First-principles data

Compound; Symmetry; Case; Functional; Calculated minimum direct energy gap [eV]
In3Ga2Al3P8; #8; (001)-plane biaxial strain: -1.5%; SCAN; 1.696
Al4PAs3; #8; -; HSE06+D3(BJ); 2.463
Al4P2AsSb; #8; -; SCAN; 1.164
Li2TaNbO6; #146; -; DFT (PBE); 3.565